Computed values

| compound | symmetry | system | method | ionization potential [eV] |
|---|---|---|---|---|
| Rb2PdN2O4Cl2 | Cmce | (001) surface, 11.6 Å film | r2SCAN+SOC | 6.2 |
| TaN | I41md | (110) surface, 17.4 Å film | DFT-PBEsol | 3.2 |